Calculated properties

When HfNiSi$_2$(100) (space group Pmn2$_1$, #31) (3.9 Å thick film) is calculated with SevenNet-l3i5 (machine-learned potential), the surface energy is 1.41 J/m2. We ran mBJ on substitutional S on the Sb site (next to 1 Al and 3 Ga) in InGaAlSb$_3$ (space group P3m1, #156) (1/12 substitution) and found that its theoretical gap between filled and empty levels is 0.000 eV.